Simulation summary

Q: What does r2SCAN+rVV10 give for the reaction MoCl5 → MoCl4* + Cl* at a full inhibitor layer of hexanethiol (bound by HexSH + OH* → C6H13S* + H2O; 4.5 per nm²), less one molecule per cell, on a-Al2O3 (7.2 OH/nm²) (supercell area of 1.11 nm²) (remark: one patch of a glass that a learned potential made; the slab has a lower form)?
A: The q_Bader of the reacting Al atom at the transition state is 2.54 e, the q_Bader of the reacting O atom at the transition state is -1.33 e, the q_Bader of the reacting Mo atom at the transition state is 2.17 e and the q_Bader of the reacting Cl atom at the transition state is -0.64 e.